Computed values

fergusonite YNbO4 (C2/c) (at 600 K) was studied in DFT (r2SCAN), where its a-axis phonon thermal conductivity κ_ph equals 3.0 W/m-K, its κ_L along b equals 2.3 W/m-K and its κ_ph ∥ c equals 3.0 W/m-K.

Within r²SCAN + SOC, FeSi2 (Cmce) (remark: The undoped crystal's own electrons and holes change the coefficient by 10 μV/K or more up to 10¹⁹ per cm³ at 900 K, and the second set's often at heavier doping and lower temperature too. Those values hang on the gap, and on giving electrons and holes the same relaxation time. HSE06 gives these bands a gap of 1.60 eV) is found to have an intrinsic carrier conc. (T = 600 K) of 3.4e+16 per cm³ and an intrinsic carrier conc. (T = 900 K) of 2e+18 per cm³.

NdZnSbO (P4/nmm) was studied in DFT (r2SCAN), where its highest LO frequency of the IR-active modes equals 506 cm-1.

Within DFT (r2SCAN), spinel Cu2GeO4 (I41/amd) (remark: without LO-TO splitting) is found to have a highest phonon wavenumber at q = 0 (without LO–TO splitting) of 783 cm-1.

Pr3WO6Cl3 (P63/m) was studied in DFT (r2SCAN), where its band center of the strongest IR absorption equals 335 cm-1, its integrated IR intensity (strongest peak) equals 2535 km/mol, its sum of IR intensities equals 9658 km/mol and its highest LO frequency of the IR-active modes equals 667 cm-1.

Within r²SCAN + SOC, hole transport in BaSe2 (C2/c) (remark: The undoped crystal's own electrons and holes change the coefficient by 10 μV/K or more up to 10¹⁹ per cm³ at 900 K, and the second set's often at heavier doping and lower temperature too. Those values, of which some even have their sign reversed, hang on the gap, and on giving electrons and holes the same relaxation time. r2SCAN usually makes a gap too narrow. HSE06 gives these bands a gap of 1.58 eV) is found to have a Seebeck coefficient at 900 K and a carrier concentration of 1e+18 cm⁻³ of -328 uV/K, a Seebeck coefficient at 900 K and a carrier concentration of 1e+19 cm⁻³ of 488 uV/K, a Seebeck coefficient at 900 K and a carrier concentration of 1e+20 cm⁻³ of 363 uV/K and a Seebeck coefficient at 900 K and a carrier concentration of 1e+21 cm⁻³ of 169 uV/K.

Within r²SCAN + SOC, BaSc2S4 (Pnma) is found to have an undoped Seebeck coefficient at 900 K in the density-of-states scattering model of -662 uV/K.

Within r²SCAN + SOC, holes in SnB2O3F2 (P31m) is found to have a Seebeck coefficient at 300 K and a carrier concentration of 1e+18 cm⁻³ of 631 uV/K, a Seebeck coefficient at 300 K and a carrier concentration of 1e+19 cm⁻³ of 434 uV/K, a Seebeck coefficient at 300 K and a carrier concentration of 1e+20 cm⁻³ of 242 uV/K and a Seebeck coefficient at 300 K and a carrier concentration of 1e+21 cm⁻³ of 99 uV/K.

Within r²SCAN and r²SCAN+rVV10, demicheleite-(Br) (BiSBr) is found to have a total (electronic + ionic) dielectric constant of 35.4.

PbSnTe2 (R3m) was studied in r²SCAN + SOC (remark: The undoped crystal's own electrons and holes change the coefficient by 10 μV/K or more up to 10¹⁹ per cm³ at 300 K, up to 10²⁰ at 600 K and up to 10²⁰ at 900 K, and the second set's often at heavier doping and lower temperature too. Those values, of which some even have their sign reversed, hang on the gap, and on giving electrons and holes the same relaxation time. r2SCAN usually makes a gap too narrow. HSE06 gives these bands a gap of 0.16 eV), where its intrinsic carrier conc. (T = 300 K) equals 4.3e+18 per cm³, its intrinsic carrier conc. (T = 600 K) equals 2.2e+19 per cm³ and its intrinsic carrier conc. (T = 900 K) equals 5.6e+19 per cm³.

Within DFT (r2SCAN), SnF3 (Fm-3m) is found to have an E_f of -2.57 eV/atom.

Within DFT (r2SCAN), DyCuOSe (P4/nmm) is found to have a constant-volume specific heat capacity at 298 K of 0.278 J/g·K.

BaCuInSe3 (Cmcm) was studied in r²SCAN+rVV10, where its single-axis rms displacement u_rms (Ba, 0 K) equals 0.042 Å, its single-axis rms displacement u_rms (Cu, 0 K) equals 0.054 Å, its single-axis rms displacement u_rms (In, 0 K) equals 0.043 Å and its single-axis rms displacement u_rms (Se, 0 K) equals 0.045 Å.

Within DFT (r2SCAN), MgSb2O4 (P42/mbc) (T = 300 K) is found to have an a-axis phonon thermal conductivity κ_ph of 3.7 W/m-K, a κ_L along b of 3.7 W/m-K and a κ_ph ∥ c of 6.4 W/m-K.

CaBi2ZrO6 (R3) was studied in DFT (r2SCAN), where its largest linear electro-optic coefficient equals 19.0 pm/V, its (n³r)_max equals 216 pm/V and its max. EO figure of merit n³r/ε_r (ε_r parallel to the field) equals 7.56 pm/V.

Within DFT (r2SCAN), KNO3-IV (remark: without LO-TO splitting) is found to have a highest phonon wavenumber at q = 0 (without LO–TO splitting) of 1447 cm-1.